| Compound | Symmetry | Functional | Result |
|---|---|---|---|
| FeZr$_{3}$F$_{15}$ | R$\bar{3}$c | r2SCAN+U shifted to the HSE06 gap | refractive index at long wavelengths 1.60; electronic permittivity 2.57; refractive index at 589 nm 1.62; birefringence at long wavelengths 0.006; birefringence at 589 nm 0.006; Abbe number 59 |
| LuFePoO6 | P-31c | r2SCAN+U shifted to the HSE06 gap | refractive index at long wavelengths 2.15; electronic permittivity 4.63; refractive index at 589 nm 2.26; birefringence at long wavelengths 0.119; birefringence at 589 nm 0.132; Abbe number 12 |
| YCl$_{2}$F | Immm | r2SCAN+rVV10 shifted to the HSE06 gap | refractive index at long wavelengths 1.68; electronic permittivity 2.84; refractive index at 589 nm 1.71; birefringence at long wavelengths 0.158; birefringence at 589 nm 0.172; Abbe number 44 |
| BaAs$_{2}$S$_{4}$ | Cc | r2SCAN+rVV10 shifted to the HSE06 gap | refractive index at long wavelengths 2.50; electronic permittivity 6.25; refractive index at 589 nm 2.70; birefringence at long wavelengths 0.251; birefringence at 589 nm 0.323; Abbe number 8.6 |
| C$_{14}$H$_{14}$N$_{4}$ | P$\bar{1}$ | r2SCAN+rVV10 shifted to the HSE06 gap | refractive index at long wavelengths 1.81; electronic permittivity 3.27; refractive index at 589 nm 1.86; birefringence at long wavelengths 0.508; birefringence at 589 nm 0.578; Abbe number 20 |
| Rb$_{2}$La$_{2}$NpS$_{6}$ | C2/m | r2SCAN+rVV10 shifted to the HSE06 gap | refractive index at long wavelengths 2.07; electronic permittivity 4.27; refractive index at 589 nm 2.15; birefringence at long wavelengths 0.155; birefringence at 589 nm 0.189; Abbe number 16 |
| C2HN3 | Cmc21 | r2SCAN shifted to the HSE06 gap | refractive index at long wavelengths 2.07; electronic permittivity 4.27; refractive index at 589 nm 2.09; birefringence at long wavelengths 0.057; birefringence at 589 nm 0.059; Abbe number 70 |
| NbB$_{5}$O$_{10}$ | P2$_{1}$/c | r2SCAN shifted to the HSE06 gap | refractive index at long wavelengths 1.63; electronic permittivity 2.65; refractive index at 589 nm 1.65; birefringence at long wavelengths 0.057; birefringence at 589 nm 0.062; Abbe number 40 |
| RbNdIn$_{2}$I$_{6}$ | R3 | r2SCAN+rVV10 shifted to the HSE06 gap | refractive index at long wavelengths 2.13; electronic permittivity 4.54; refractive index at 589 nm 2.29; birefringence at long wavelengths 0.046; birefringence at 589 nm 0.080; Abbe number 8.3 |
| Li$_{2}$InCrO$_{4}$ | I$\bar{4}$m2 | r2SCAN+U shifted to the HSE06 gap | refractive index at long wavelengths 1.95; electronic permittivity 3.80; refractive index at 589 nm 1.99; birefringence at long wavelengths 0.004; birefringence at 589 nm 0.002; Abbe number 34 |
| MgFeP$_{4}$O$_{12}$ | C2/c | r2SCAN+U shifted to the HSE06 gap | refractive index at long wavelengths 1.62; electronic permittivity 2.62; refractive index at 589 nm 1.63; birefringence at long wavelengths 0.030; birefringence at 589 nm 0.031; Abbe number 72 |
| TlIn$_{2}$Br$_{2}$Cl | I4/mmm | r2SCAN+rVV10 shifted to the HSE06 gap | refractive index at long wavelengths 2.37; electronic permittivity 5.63; refractive index at 589 nm 2.63; birefringence at long wavelengths 0.041; birefringence at 589 nm 0.079; onset of direct absorption at 1 per μm 1.71 eV |